Simulation summary

orthorhombic HgO6Ta2 (#60), neutral V_O; r2SCAN; change in total supercell magnetisation on introducing a vacancy 0.00 μ_B
orthorhombic CeMgN6Zr3 (#36), neutral V_N; r2SCAN (remark: unsure); change in total supercell magnetisation on introducing a vacancy 0.00 μ_B
monoclinic MnNiO6Si2 (#14), neutral V_O; r2SCAN+U; change in total supercell magnetisation on introducing a vacancy 0.00 μ_B
WFeIr2 (Cmcm), neutral Ir vacancy; r2SCAN; change in total supercell magnetisation on introducing a vacancy 0.10 μ_B
monoclinic O7PbTa2 (#15), neutral V_O; r2SCAN; change in total supercell magnetisation on introducing a vacancy 0.00 μ_B
cubic Ir3Y (#221), neutral V_Ir; r2SCAN; change in total supercell magnetisation on introducing a vacancy 0.00 μ_B
Ba2CoNbO6 (I4/mmm), neutral O vacancy; r2SCAN; change in total supercell magnetisation on introducing a vacancy -2 μ_B
rhombohedral ordered Sn0.75Ge0.25Te (#160), neutral V_Te; r2SCAN+rVV10; change in total supercell magnetisation on introducing a vacancy 0.00 μ_B
triclinic Ac2S7Si2 (#2), neutral V_Si; r2SCAN; change in total supercell magnetisation on introducing a vacancy 0.00 μ_B
MgInSbTe (I212121), neutral Te vacancy; r2SCAN+rVV10; change in total supercell magnetisation on introducing a vacancy 0.00 μ_B
monoclinic Ba2BiO11V3 (#14), neutral Vac_O; r2SCAN; change in total supercell magnetisation on introducing a vacancy 2 μ_B
IrOsSbTeS2 (Pca21), neutral Te vacancy; r2SCAN+rVV10; change in total supercell magnetisation on introducing a vacancy 0.00 μ_B
CaFe2O4-type BaGd2O4, neutral V_O; r2SCAN; change in total supercell magnetisation on introducing a vacancy 0.00 μ_B
triclinic Ag8O27Ru8 (#1), neutral V_O; r2SCAN; change in total supercell magnetisation on introducing a vacancy -0.24 μ_B
rhombohedral Al3CuNb2 (#166), neutral V_Cu; r2SCAN; change in total supercell magnetisation on introducing a vacancy 0.00 μ_B
tetragonal CoMnSi4 (#123), neutral V_Mn; r2SCAN; change in total supercell magnetisation on introducing a vacancy 0.59 μ_B